Calculated properties

- wurtzite AlN (P63mc), O on N's site next to Ti on Al's site, charge +1, spin 1/2, about Cs symmetry, nucleus: Al with 4 N at 1.87 to 1.91 Å, 2.98 Å from the atom with the most spin, mean of 2 alike: DD-PBE0 on HSE06 geometries ²⁷Al quadrupolar coupling constant 4.17 MHz, spin density integrated over the atom's Voronoi cell 0.002 electrons